Computed values

SiO$_{2}$(101) (α-cristobalite, 4.9 single silanols/nm²), reaction O-InMe2* + N2O → O-InMe(OMe)* + N2 (oxidant's insertion; following O-H* + InMe3 → O-InMe2* + CH4; the grafted In is bonded to one O and one OH of the surface), slab area 1.63 nm² per cell by transition-state theory on rev-vdW-DF2//r2SCAN+rVV10 (remark: not checked against measurements) => log10 of the rate constant (s⁻¹) for reaction from the adsorbed state at 300 °C -4.2, log10 of the rate constant (s⁻¹) for reaction from the adsorbed state at 400 °C -1.8